Calculated properties

- hexagonal PbPdY (space group P-62m, no. 189), hydrogen at an interstitial site (H_{i}): BEEF-vdW H binding energy (one added atom) 0.24 eV, partial atomic volume of a single added H atom 2.6 Å^3, change in total magnetic moment of the cell on adding one H atom 0.00 μ_B
- orthorhombic Al2InN3 (space group Cmc21, no. 36): r²SCAN ε_STH − ε_VBM 0.64 eV, self-trapping energy EST of a hole 0.03 eV
- orthorhombic Sc3Te (space group Cmcm, no. 63): GGA-PBEsol mass per unit volume 4.78 g/cm3, formation energy ΔEcp relative to the most competing phases 10 meV atom⁻¹, density of states at the Fermi energy 1.12 per eV per atom
- tetragonal BrSe4Sn4 (100) (space group I4/m, no. 87): RPBE surface energy per unit area 0.0 J m-2
- monoclinic Mn2NbS6 (space group C2/m, no. 12): r2SCAN+rVV10 (remark: the magnetic order is undecided) magnetization M 0.6 μB/atom
- rhombohedral B2Ba2MgO6 (space group R-3m, no. 166): r²SCAN K0 99 GPa
- Mg4Zr (space group C2/m): r²SCAN mass per unit volume 2.78 g/cm3, formation energy ΔEcp relative to the most competing phases 37 meV atom⁻¹, E_coh per atom 2.48 eV atom⁻¹, density of states at the Fermi energy 0.56 per eV per atom
- monoclinic CoTaTe3 (100) (space group P21/m, no. 11): r²SCAN work function 4.8 eV
- CdRh2O4 (space group Pnma): r²SCAN ε_elec from r2SCAN 9.37
- Ca3Ti2O7 (space group I4/mmm): r2SCAN+rVV10 shear modulus 99 GPa, Young's modulus 250 GPa
- hexagonal GaN3Sr3 (space group P63/m, no. 176): the study of doping limits (r2SCAN+rVV10, against HSE06's band edges) upper limit of the Fermi level under n-type doping, measured down from the CBM -1.361 eV, p-type Fermi-level pinning energy above the valence-band maximum 0.83 eV
- tetragonal Ga2GeS (space group I-42d, no. 122): r²SCAN K0 65 GPa
- rhombohedral InNaS2 (space group R-3m, no. 166), carriers: holes: HSE06 with spin-orbit coupling where it matters, averaged at 300 K avg. mh* at the HSE06 level 0.91 m₀
- orthorhombic HgTe4Zn3 (space group Pmn21, no. 31): r2SCAN+rVV10 calculated minimum direct band gap 1.18 eV
- Ti4TaAl3 (space group P4/mmm): r²SCAN volume per atom 16 Å3/atom
- ScGaO3 (space group C2/m): G0W0@r2SCAN calculated G0W0 band gap 6.10 eV
- La5C2I9 (space group P-1): r²SCAN K0 24 GPa
- tetragonal AgAlBe2Te4 (space group I-4, no. 82): r2SCAN+rVV10 magnetization M 0.0 μB/atom
- tetragonal Hg3Te4Zn (space group I-42m, no. 121): r2SCAN+rVV10 magnetization M 0.0 μB/atom
- rhombohedral B16GeNi8O48Sn7 (space group R-3, no. 148): r2SCAN+U K0 177 GPa
- anti-Ruddlesden-Popper OP2Sr4: DD-r2SCANH with spin-orbit coupling energy by which the lowest direct gap exceeds the band gap with the DD-r2SCANH functional 0.06 eV
- cubic antiperovskite Mg3NSb: r²SCAN mass per unit volume 4.23 g/cm3, formation energy ΔEcp relative to the most competing phases -37 meV atom⁻¹, E_coh per atom 3.25 eV atom⁻¹
- RaAg2GeS4 (space group I-42m): r²SCAN surface energy of the most stable (001) termination 0.341 J m-2
- rhombohedral Ir2NiSc4 (0001) (space group R-3m, no. 166): the study of adsorption in BEEF-vdW (on RPBE's structures) BEEF-vdW ensemble uncertainty in the H adsorption energy 0.10 eV, standard deviation σ_BEEF of the binding energy of adsorbed CH3 0.17 eV, σ_BEEF-vdW(ΔE_ads(H) − ΔE_ads(CH3)) 0.19 eV
- orthorhombic Os2Pt (space group Cmcm, no. 63): r²SCAN shear modulus 149 GPa, Young's modulus 393 GPa
- orthorhombic AgKS3Zr (space group Cmcm, no. 63): r²SCAN shear modulus 23 GPa, Young's modulus 57 GPa
- triclinic CdGe15S48Si16 (space group P1, no. 1): HSE calculated band gap Eg 2.9 eV
- rhombohedral BaLaMgO6Ru (space group R3, no. 146), neutral oxygen monovacancy (VO): r²SCAN change in net magnetic moment per vacancy 1.65 μ_B
- cubic BC4LiN4 (211) (space group P-43m, no. 215): r2SCAN+rVV10 surface energy per unit area 0.3 J m-2
- orthorhombic BaMnO4 (space group Pnma, no. 62): r2SCAN+rVV10 K0 62 GPa
- orthorhombic C2SiV4 (space group Cmcm, no. 63): r2SCAN, Reuss's bound at 300 K Reuss bulk modulus KR at room temperature (r2SCAN) 231.9 GPa
- tetragonal N5Ti4 (130) (space group I4/m, no. 87): r²SCAN work function 3.7 eV